Calculated properties

We ran r2SCAN on r2SCAN+rVV10 geometries on a surface Zn atom (bonded to 4 O; 1.3 Å below the adsorbate-free surface's top heavy atom) beside the adsorbed product of the step O-Sn(OMe)3* + H2O → O-Sn(OH)(OMe)2* + MeOH (earlier: Sn(OMe)4 monomer binds at O-H and loses OMe as MeOH) on hydroxyl-terminated wurtzite ZnO(0001) with bridging OH at a surface density of 5.6 nm⁻² (surface concentration Γ = 0.92 nm⁻²) (remark: the slab has an unscreened polarization field; the product may have lower forms) and found that its Q$_{Bader}$ of Zn (ground state) is 1.29 e and its q$_{Bader}$(Zn) with the core hole (hole charge included) is 1.85 e.